DFT results

Crystal  Symmetry  System  Theory  Remark  Result
PtPd9Zn2  P4/mmm  -  r²SCAN+SOC  -  density of electronic states g(E) within roughly 0.4 eV on either side of the Fermi level 1.008 states/eV per atom
Hf6MnSn2  P-62m  neutral Hf monovacancy (13-fold site), 27-atom host supercell  r²SCAN+rVV10+SOC  doubtful: the average over energy may be far from the value at the Fermi level itself, and can even change the other way  density of electronic states g(E) within roughly 0.4 eV on either side of the Fermi level 0.794 states/eV per atom
Pb2SSe(1 0 0) slab  P4/nmm  13.0 Å thick film  HSE06 hybrid DFT  -  mean distance to the closest neighbouring atom 2.811 Å; vertical distance between the film's topmost and bottommost nuclei 11.00 Å; minimum interatomic distance 2.730 Å
MgZn3Te4  Amm2  Ag substituting for Zn (site 2 of 2), 1 of 12 replaced  r2SCAN meta-GGA  -  unit-cell parameter a 4.390 Å; lattice parameter b 8.706 Å; cell parameter along the c axis 12.56 Å; average bond length at the dopant site (4 nearest neighbors) 2.780 Å; relative change in volume per atom 0.474 %
Ni2CuAl4  C2/m  -  MS1  -  density of electronic states g(E) within roughly 0.4 eV on either side of the Fermi level 0.305 states/eV per atom
Zr2Nb2C3  R-3m  -  DFT (PBEsol)  -  density of electronic states g(E) within roughly 0.4 eV on either side of the Fermi level 0.522 states/eV per atom
wurtzite magnesium telluride  P63mc  Mo substituting for Mg, 1 of 24 replaced  DFT-LDA  doubtful: it includes the strain energy of another functional's geometry  substitutional energy 5.34 eV
Li3YAs2(11-20) slab  P-3m1  12.6 Å thick film  DFT (PBEsol)  -  computed energy band gap 0.54 eV